HSE06 gives Ga5Cd10Cu4LiS20 [P2] a computed band-gap energy of 1.66 eV.